r²SCAN-D4/SMD//B3LYP-D4 run on Si–Si bond cleavage in the silicon cluster model SiH₃-SiH₃ by HF in water, associative pathway, 3 additional explicit waters, etchant concentration 1 mol/L (remark: this method missed its lab check) finished: Gibbs free energy barrier at 25 °C (largest rise from the reactants or any preceding minimum) = 104.2 kJ mol⁻¹, base-10 logarithm of the per-bond Eyring rate in s⁻¹ at 25 °C and an etchant concentration of 1 mol L⁻¹ = -5.5
ωB97X-D3(BJ) run on gaseous SiH3SiH⁺, doublet, cation of: silylsilylene finished: Hirshfeld charge of the central Si atom = 0.64 e, q_Hirshfeld(terminal H on central Si) = 0.00 e, silyl group charge (Hirshfeld) = 0.35 e, Hirshfeld spin population on the central Si atom = 0.76, Hirshfeld spin population on the terminal H atom bonded to the central Si = 0.05, Hirshfeld spin population on the SiH₃ ligand = 0.18
r²SCAN+rVV10//rev-vdW-DF2 run on Ru(dmbd)(CO) adsorbed on Ru(0001), dmbd: 2,3-dimethylbutadiene (remark: the same calculation in rev-vdW-DF2 missed its lab check) finished: energy of formation from Ru(s), CH₄(g), H₂O(g) and H₂(g) = 5.99 eV
transition-state theory on optB88-vdW//r²SCAN+rVV10 run on a-HfO₂ (6.7 OH/nm²), reaction Hf(NEtMe)4 → HfC12H32N4(H)* (in which the surface's O-H bond parts, with what it took from the surface in brackets; Hf(NEtMe)4 = tetrakis(ethylmethylamido)hafnium) at a full inhibitor layer of butanethiol (bound by BuSH + OH* → C4H9S* + H2O; 3.3 per nm²), less one molecule per cell,, lateral cell area 1.19 nm², under 10 Pa of gas (remark: not checked against measurements; from a constrained structure, not a true saddle; one patch of a glass that a learned potential made; with estimated vibrations) finished: log10 of the surface reaction rate constant relative to the adsorbed state, k in s⁻¹, T = 250 °C = 7.8
RPBE run on hcp cobalt (P6₃/mmc), substitutional Ru (remark: this method missed its lab check) finished: P_min, lowest principal value of the elastic dipole tensor Pij (P > 0 for expansion) = 4.1 eV, median of the three elastic dipole tensor eigenvalues (positive when the crystal tends to expand) = 4.7 eV, elastic dipole tensor, max. principal value (> 0 for expansion) = 4.7 eV
rev-vdW-DF2//r²SCAN+rVV10 run on Pt(111) with a terrace Cl density of 0.9 per nm², etch step *Pt + *Cl → PtCl(g) (the Pt is an adatom, and takes Cl from the terrace), 1.07 nm² supercell (remark: not checked against measurements; its electronic state is in doubt; the saddle may be that of another motion) finished: barrier height = 0.13 eV, backward barrier from the adsorbed product state = 0.58 eV
PBE0-D3(BJ)//ωB97X-D3(BJ) run on gas-phase dissociative electron attachment e⁻ + SiCpMe → SiCp + CH3⁻ (remark: not checked against measurements) finished: thermochemical onset at 0 K = 2.92 eV
ωB97M-V/SMD//B3LYP-D4 run on reaction of the HF₂⁻ ion with SiH₂(GeH₃)-H (a cluster model of SiGe) in water that breaks the Si-H bond, associative pathway, 3 additional explicit waters, etchant concentration 1 mol/L (remark: this method missed its lab check) finished: relative Gibbs energy of the pre-reactive complex (25 °C, separated reactants as zero) = 29.9 kJ mol⁻¹, relative Gibbs energy of TS1 (Si-F formation, 25 °C, separated reactants taken as zero) = 62.3 kJ mol⁻¹, Gibbs energy of the addition intermediate at 25 °C measured from the isolated reactants = 54.7 kJ mol⁻¹, Gibbs free energy ΔG at 25 °C of the second transition state, in which the Si–H bond breaks and hydrogen is transferred, referenced to infinitely separated reactants = 73.1 kJ mol⁻¹, G_rel of the product complex (25 °C, reference: infinitely separated reactants) = -53.7 kJ mol⁻¹